Simulation summary

When the (100) surface of Sc2InN3 [Pmmn] (9.6 Å film) is calculated with DFT-HSE06, the computed VBM–CBM gap is 0.99 eV. When the (110) face of B19 WIr (8.2 Å thick) is calculated with vdW-DF-C09 (remark: doubtful: it includes the strain energy of another functional's geometry), the γ_surf is 4.20 J/m2. We ran HISS on Sn2Ge2Si9C [Cm] and found that its computed VBM–CBM gap is 0.00 eV. When TiCu3Ag5 [Imm2, orthorhombic] is calculated with DFT-r2SCAN, the average distance between Ag and its 12 nearest neighbours is 2.807 angstrom. When Ca2LaTaO6 [C2/m, monoclinic] is calculated with SevenNet-0 (machine-learned potential), the bulk elastic modulus is 124 GPa. When Nb_Ti in Cu3Au-type TiPt3 (sublattice concentration 1/8) is calculated with DFT-HSE06, the DOS within ~0.4 eV of EF is 0.515 states/eV per atom. When Pb_Si (site 8 of 8) in Si4CGe3 [Pmm2, orthorhombic] (doped with 12.5% lead) is calculated with DFT-r2SCAN, the DOS within ~0.4 eV of EF is 0.121 states/eV per atom. When K_Ba in Ba2Pd3Ga4Sn [C222, orthorhombic] (sublattice concentration 1/6) is calculated with MACE-MPA-0 (machine-learned potential), the energy of substitution is 1.31 eV. We ran DFT-PBEsol on neutral Ga_Ge in Sc3RuGa3Ge2 [P31m, trigonal] (54-atom supercell, referenced to the pure elements) and found that its defect formation energy is 0.31 eV. When Ge_Sn in Hf2Sn [I4/mcm, tetragonal] (sublattice concentration 1/8) is calculated with DFT-r2SCAN, the length of lattice vector a is 6.839 angstrom, the unit-cell edge length c is 5.554 angstrom, the doped-site bond distance d_avg, averaged over the 10 nearest neighbours is 2.845 angstrom and the atomic volume change ΔΩ/Ω0 is -1.502 %. We ran HSE06+BSE on a 2D sheet of germanium(II) oxide [Imm2, orthorhombic] (1 monolayer) and found that its Eb^exc of the direct-exciton ground state is 1.526 eV and its energy of the first bright exciton is 2.642 eV. When Sc_Nb (site 3 of 3) in Nb7Au [P4/mmm, tetragonal] (sublattice concentration 1/28) is calculated with DFT-HSE06, the DOS within ~0.4 eV of EF is 0.679 states/eV per atom. We ran r2SCAN+D3(BJ) on H_O (site 1 of 4) in TaVO5 [Pnma, orthorhombic] (sublattice concentration 1/20) and found that its energy of substitution is 4.47 eV. When the (001) face of Y2GaTe [Cmcm, orthorhombic] (6.2 Å thick) is calculated with DFT-r2SCAN, the work function Φ is 2.99 eV. We ran DFT-HSE06 on PbCd3Se4 [Pm, monoclinic] and found that its computed largest Eg near the Fermi energy is 1.123 eV and its computed HOMO-LUMO energy gap ΔEHL is 1.123 eV. We ran MACE-MPA-0 (machine-learned potential) on Au_Pb in B1 lead(II) telluride (sublattice concentration 1/16) and found that its energy of substitution is 1.55 eV.